## amorphous Ga-Zn oxide (Ga:Zn = 1:5), Zn atom (bonded to 4 O at 1.94 to 2.06 Å) (the lower in coupling of 2 such), defect-free, quenched sample 4
r²SCAN with semicore states results
remark: such values missed their lab check; a learned potential made the glass; the sign means little, as η is near 1
quadrupole coupling C_Q of ⁶⁷Zn: -18.3 MHz

## a-GaZnO (Ga:Zn = 1:2), Zn atom (bonded to 4 O; 1.84 Å from the defect) at an O vacancy (charge +2; the missing O was bonded to 1 Ga and 2 Zn; nearest metals Zn at 1.8 Å, Ga at 1.9 Å, Zn at 2.2 Å, Ga at 3.1 Å and Zn at 3.4 Å)
LAK on r²SCAN geometries results
remark: such values missed their lab check; a learned potential made the glass; includes a lasting rearrangement of the glass
quadrupole coupling C_Q of ⁶⁷Zn: 14.0 MHz